When the lanthanum vanadium tungsten nitride La₂VWN₄ in No. 123 (superlattice with a 1 + 1 repeat) is calculated with HISS, the volume per atom is 14 A^3/atom.

We ran PET-MAD-S 1.6 (machine-learned potential) on intermetallic Pd₆SnPb in No. 225 (superlattice with a 1 + 1 repeat) and found that its volume per atom is 17 A^3/atom.